First-principles data

With r2SCAN meta-GGA, we obtain for a neutral hydrogen interstitial defect (H$_\text{i}$) in Sc$_6$Cu$_2$O (scandium copper oxide) (#14) (36-atom cell) a largest host-atom relaxation distance of 0.047 Å.
Calculations on neutral interstitial aluminum (Al$_\text{i}$) in Ag-Al compound AgAl$_7$ (#166) (32-atom cell) with r2SCAN meta-GGA yield a largest host-atom relaxation distance of 0.774 Å.
With r2SCAN meta-GGA, we obtain for a neutral vacancy on the vanadium sublattice (v$_\text{V}$) (site 1 of 3) in HfV$_3$O$_8$ (hafnium vanadium oxide) (#8) (36-atom cell) a largest host-atom relaxation distance of 0.382 Å.
With r2SCAN meta-GGA, we obtain for neutral interstitial scandium (Sc$_\text{i}$) in Sc-Ta compound Sc$_8$Ta (#139) (27-atom cell) a largest host-atom relaxation distance of 0.432 Å.
Calculations on neutral interstitial tellurium (Te$_\text{i}$) in TeSe$_2$ (#5) (24-atom cell) with r²SCAN+D3(BJ) yield a largest host-atom relaxation distance of 1.336 Å.
With r2SCAN meta-GGA, we obtain for a neutral hydrogen interstitial defect (H$_\text{i}$) in rocksalt strontium sulphide (#225) (32-atom cell) a largest host-atom relaxation distance of 0.058 Å.
With r2SCAN meta-GGA, we obtain for a neutral Au interstitial in AuAg5Te8 (I-4) (28-atom cell) a largest host-atom relaxation distance of 0.104 Å.
Calculations on neutral interstitial magnesium (Mg$_\text{i}$) in Mg$_3$ZnAl$_3$Ge$_2$ (magnesium zinc aluminum germanide) (#157) (27-atom cell) with r2SCAN meta-GGA yield a largest host-atom relaxation distance of 2.572 Å.
Calculations on a neutral hydrogen interstitial defect (H$_\text{i}$) in PdAl$_6$Ge$_2$ (palladium aluminum germanide) (#157) (27-atom cell) with DFT (PBEsol) yield a largest host-atom relaxation distance of 0.674 Å.
With r2SCAN meta-GGA, we obtain for a neutral oxygen interstitial defect (O$_\text{i}$) in Ba-Sr-Ca compound Ba$_9$SrCa$_2$ (#123) (24-atom cell) a largest host-atom relaxation distance of 0.500 Å.
With r2SCAN meta-GGA, we obtain for a neutral Al interstitial in LaIr2Al3 (Cmcm) (24-atom cell) a largest host-atom relaxation distance of 0.951 Å.
Calculations on a neutral oxygen interstitial defect (O$_\text{i}$) in SnS (tin(II) sulfide) (#11) (32-atom cell) with r²SCAN+rVV10 yield a largest host-atom relaxation distance of 0.650 Å.